Calculated properties

Task: estimate the r2SCAN+rVV10 result for HfC (100) deposited on PdS (001) (remark: this method failed a lab check: work of separation).
Answer: interface separation energy 1.96 J/m2